First-principles data

| crystal | symmetry | system | method | remark | result | experimental value |
|---|---|---|---|---|---|---|
| BaRh2B2 | I4/mmm | - | GGA-PBEsol | - | density of states N(E) averaged over approximately EF ± 0.2 eV 0.249 states/eV per atom | - |
| W3MoO12 | Pmm2 | -0.8% biaxial strain in the (001) plane | GGA-PBE | - | average volume per atom 14.3 Å3/atom | - |
| Pt2Ni2SiGe3 | Pm | - | RPBE | - | density of states N(E) averaged over approximately EF ± 0.2 eV 0.276 states/eV per atom | - |
| ordered Sn0.25Si0.75O2 | Fmm2 | - | r²SCAN | - | density 2.302 g/cm3; mean distance to the closest neighbouring atom 1.629 Å; lattice parameter a 5.415 Å; unit cell dimension b 12.92 Å; unit cell dimension c 13.65 Å; average of the 4 shortest interatomic distances from the Sn site 1.906 Å | - |
| MgRhP2 | R3m | - | LDA | doubtful: it includes the strain energy of another functional's geometry | formation enthalpy -0.17 eV/atom | - |
| cerium tritelluride | - | free-standing 2D crystal, strained -2% along both in-plane axes | LDA | - | work function 4.65 eV | - |
| ordered Hf0.5Ti0.5O2 | I-4m2 | biaxially strained by +2.4% in the (001) plane | LDA | doubtful | lowest zone-center optical phonon frequency (negative if imaginary) -170.8 cm-1 | - |
| ordered Ga0.5Al0.5P | R3m | -3% axial strain in the [1-100] direction | GLLB-SC | - | electron effective mass m* 0.31 m0 | - |
| AuGaSTe | R3m | - | PBE+D3(BJ) | - | density of states N(E) averaged over approximately EF ± 0.2 eV 0.119 states/eV per atom | - |
| C54 TiGe2 | Fddd | +5.4% shear strain between [010] and [001] | PET-MAD-S 1.6 (machine-learned potential) | - | strain energy 10.58 meV/atom; τ 3.991 GPa | - |
| Mg2AuCu3 | R-3m | biaxially strained by +0.75% in the (0001) plane | GGA-PBE | - | density of states N(E) averaged over approximately EF ± 0.2 eV 0.427 states/eV per atom; strain energy 0.852 meV/atom; average in-plane stress (tensile positive) 1.224 GPa | - |
| Al2PbSnO6 | P4/mmm | - | vdW-DF-C09 | - | density of states N(E) averaged over approximately EF ± 0.2 eV 0.352 states/eV per atom | - |
| CdBa2Ca2Pd3O8 | P4/mmm | - | revPBE | doubtful: it includes the strain energy of another functional's geometry | formation enthalpy -1.41 eV/atom | - |
| lanthanum yttriate | P3m1 | - | SevenNet-l3i5 (machine-learned potential) | - | average volume per atom 15.3 Å3/atom | - |
| InGaSSe | - | sheet | LDA | - | electron effective mass m* 0.19 m0 | - |
| Pt2Pd2GeSi3 | Pm | under an applied pressure of 15 GPa | r²SCAN | - | average volume per atom 14.2 Å3/atom | - |
| CsBiO3 | Pm-3m | - | GGA-PBEsol | - | VRH shear modulus G 65.48 GPa; Young's modulus (Voigt–Reuss–Hill average) 157.7 GPa; elastic stiffness coefficient c11 192.6 GPa; elastic stiffness coefficient c12 36.94 GPa; elastic stiffness coefficient c44 58.34 GPa; Poisson's ratio (Voigt–Reuss–Hill average) 0.204 | - |
| Ge | P43212 | - | PET-MAD-S 1.6 (machine-learned potential) | - | bulk modulus 56 GPa | bulk modulus 76 GPa (Ge-III, st12, pressure derivative fixed at 5, compression) |
| CsMn2P2 | I4/mmm | - | r²SCAN | doubtful: the run may have ended in a false, metastable or unconverged electronic or spin state; without LO-TO splitting | top zone-centre optical mode 378 cm-1 | - |
| MnRuGa2 | P4/mmm | - | GGA-PBE | - | density of states N(E) averaged over approximately EF ± 0.2 eV 0.547 states/eV per atom; ⟨vF⟩ 3.854 10⁵ m/s; near-EF spin polarization -35.43 %; maximum local spin moment 2.523 μB | - |
| SnCuO2 | Cm | - | rev-vdW-DF2 | - | average of the 2 shortest interatomic distances from the Cu site 1.899 Å | - |
| InAl2B2N5 | R3m | - | LDA | - | direction-averaged hole mass mh (harmonic mean) 0.693 m0 | - |
| SrBaHfZrO6 | P4/mmm | - | r²SCAN | - | average volume per atom 14.4 Å3/atom | - |
| Cs2ClBr | P4/mmm | +3% biaxial strain in the (001) plane | GGA-PBEsol | - | low-frequency dielectric constant 11.7 | - |
| TaRu3C4 | Cmmm | - | GGA-PBE | - | calculated Eg 0.00 eV | - |
| corundum-type vanadium trioxide | R-3c | antiferromagnetic order between adjacent (10-10) planes | GGA-PBE | - | magnetic moment per atom 0.00 Bohr magnetons per atom | - |
| NiCu2 | Fm-3m | - | GGA-PBEsol | - | VRH shear modulus G 7.75 GPa; Young's modulus (Voigt–Reuss–Hill average) 22.83 GPa; elastic stiffness coefficient c11 141.0 GPa; elastic stiffness coefficient c44 12.89 GPa; transverse elastic wave velocity in the polycrystal 0.993 km/s; elastic Debye temperature θD 143.3 K | - |
| Hf3Zr4C2N5 | I4mm | - | GGA-PBEsol | - | formation enthalpy -1.71 eV/atom | - |
| TaMoN2 | P-3m1 | biaxially strained by -1.6% in the (10-10) plane | BLYP | - | calculated Eg 0.00 eV | - |
| Fe2PtMn9 | P4/mmm | - | LDA | - | average volume per atom 10.4 Å3/atom | - |
| ordered Cd0.5Zn0.5O | P3m1 | - | PBE+D3(BJ) | - | lowest zone-center optical phonon frequency (negative if imaginary) 60.18 cm-1 | - |
| ZrTi2N3 | I4/mmm | -1% biaxial strain in the (001) plane | GGA-PBE | - | average volume per atom 10.4 Å3/atom | - |